formula, symmetry, functional, splitting of the top two valence bands [eV]
C3H3Br2Cu2N3, "P63mc, hexagonal", r2SCAN+rVV10, 0.00
Sr2ZnZrS5, "Cmc21, orthorhombic", r²SCAN, 0.02
BaCd2P2, "P-3m1, trigonal", r2SCAN+rVV10, 0.00
Lu11Y5O24, C2, r²SCAN, 0.01
Cs4SrHg3F12, Im-3m, r²SCAN, 0.59
SrBi2Mo4O16, C2/c, r²SCAN, 0.00
CsPb2NpO6, "R3, rhombohedral", r²SCAN, 0.44
CaLa2Se4, "P2/m, monoclinic", r2SCAN+rVV10, 0.06
triclinic H3BO3, -, r2SCAN+rVV10, 0.00
Ag4CdGe2S7, "Cc, monoclinic", r²SCAN, 0.03
NaSmTiO4, "P4/nmm, tetragonal", r²SCAN, 0.00
Y4O(NO3)(OH)9, "P21, monoclinic", r²SCAN, 0.00
SrS3, P-421m, r²SCAN, 0.00
ordered Cs0.25Rb0.75I, "Pm-3m, cubic", r2SCAN+rVV10, 0.00
MgMo3S4, "P-1, triclinic", r²SCAN, 0.12
RbPbBr3, "Pnma, orthorhombic", r2SCAN+rVV10, 0.00